Computed values

- LiPa2UO8 in F222: r²SCAN effective density of valence states at 300 K 8.6e+20 per cm³, distance to the next valence band of its spin 1.82 eV, distance to the valence top of the other spin 1.87 eV